Simulation summary

Q: What does r2SCAN+rVV10 give for the reaction MoH2(C5H5)* + H2 → MoH3* + CpH on amorphous WO3 with 4.1 OH per nm² (a model of tungsten's native oxide), carrying the product of O-H* + MoCp2H2 → O-MoH2(C5H5)* + CpH (lateral cell area: 1.46 nm²) (remark: one patch of a glass that a learned potential made)?
A: The Mo–H bond length of the newly formed bond in the product is 1.67 Å.

Q: What does r2SCAN+rVV10 give for the reaction Mo(NMe2)3* + H2 → MoH(NMe2)2* + HNMe2 on AlN(0001), with NH2 on three in four of the top Al atoms and NH3 on the rest, carrying the product of N-H* + Mo(NMe2)4 → N-Mo(NMe2)3* + HNMe2 (lateral cell area: 1.00 nm²) (remark: the polar slab has an unscreened field; the precursor's own reaction is doubtful; the reference surface relaxed to a lower form)?
A: The Mo–H bond length of the newly formed bond in the product is 1.78 Å.

Task: estimate the r2SCAN+rVV10 result for the reaction MoO2Br* + H2 → MoHO2* + HBr on amorphous TiO2 with 4.1 OH per nm², carrying the product of O-H* + MoO2Br2 → O-MoO2Br* + HBr (1.46 nm² cell) (remark: one patch of a glass that a learned potential made; the precursor's own reaction is doubtful).
Answer: Mo–H bond length of the newly formed bond in the product 1.71 Å

Task: estimate the r2SCAN+rVV10 result for the reaction Mo(CO)2(NO)* + H2 → Mo(CO)(NO)(H2)* + CO on TiN(111), with a full layer of O in the places of the next N, and H on one O in three, carrying the product of O-H* + Mo(MeCp)(CO)2(NO) → O-Mo(CO)2(NO)* + MeCpH (lateral cell area: 0.93 nm²).
Answer: Mo–H bond length of the newly formed bond in the product 1.80 Å

Task: estimate the r2SCAN+rVV10 result for the reaction Mo(NtBu)2(NMe2)* + H2 → MoH(NtBu)2* + HNMe2 on wurtzite CoO(0001) with 5.7 bridging OH per nm² (a model of cobalt's native oxide), carrying the product of O-H* + Mo(NtBu)2(NMe2)2 → O-Mo(NtBu)2(NMe2)* + HNMe2 (lateral cell area: 1.40 nm²) (remark: the reference surface relaxed to a lower form).
Answer: Mo–H bond length of the newly formed bond in the product 1.72 Å

Q: What does r2SCAN+rVV10 give for the reaction MoO2(acac)* + H2 → MoHO2* + Hacac on Cu2O(100) with 5.6 bridging OH per nm² (a model of copper's native oxide), carrying the product of O-H* + MoO2(acac)2 → O-MoO2(acac)* + Hacac (lateral cell area: 1.43 nm²) (remark: the precursor's own reaction is doubtful)?
A: The Mo–H bond length of the newly formed bond in the product is 1.73 Å.

Task: estimate the r2SCAN+rVV10 result for the reaction MoO2Br* + H2 → MoHO2* + HBr on hydroxylated monoclinic ZrO₂(1̄11), with 4.5 bridging OH per nm², carrying the product of O-H* + MoO₂Br₂ → O-MoO₂Br* + HBr (lateral cell area: 1.33 nm²) (remark: the reference surface relaxed to a lower form).
Answer: Mo–H bond length of the newly formed bond in the product 1.73 Å

Task: estimate the r2SCAN+rVV10 result for the reaction MoO2Br* + H2 → MoHO2* + HBr on disordered RuO2 layer on Ru(0001), with 3.8 OH per nm² (a model of ruthenium's native oxide), carrying the product of O-H* + MoO2Br2 → O-MoO2Br* + HBr (lateral cell area: 1.57 nm²) (remark: one patch of a glass that a learned potential made).
Answer: Mo–H bond length of the newly formed bond in the product 1.71 Å

Q: What does r2SCAN+rVV10 give for the reaction MoH(C5H5)2* + H2 → MoH2(C5H5)* + CpH on a-Ta₂O₅ at 4.7 OH nm⁻² with surface-bound O-MoH(C₅H₅)₂* from the Cp2MoH2 + O-H* step with H₂ elimination (lateral cell area: 1.27 nm²) (remark: one patch of a glass that a learned potential made; the precursor's own reaction is doubtful; the slab has a lower form)?
A: The Mo–H bond length of the newly formed bond in the product is 1.67 Å.

Q: What does r2SCAN+rVV10 give for the reaction Mo(cht)(CO)2* + H2 → Mo(cht)(CO)(H2)* + CO on Si(100)-(2×1), with one H on each dimer atom, carrying the product of Mo(cht)(CO)3 → Mo(cht)(CO)2* + CO (lateral cell area: 1.18 nm²)?
A: The Mo–H bond length of the newly formed bond in the product is 1.82 Å.

Task: estimate the r2SCAN+rVV10 result for the reaction Mo(NMe2)3* + H2 → MoH(NMe2)2* + HNMe2 on methylated amorphous SiO2 (a model of SiOCH), with 2.8 Si-CH3 and 1.4 OH per nm², carrying the product of O-H* + Mo(NMe2)4 → O-Mo(NMe2)3* + HNMe2 (lateral cell area: 1.45 nm²) (remark: a structure isn't fully relaxed; one patch of a glass that a learned potential made; the reference surface isn't in its lowest form; the reference surface relaxed to a lower form; the slab may have a lower form).
Answer: Mo–H bond length of the newly formed bond in the product 1.69 Å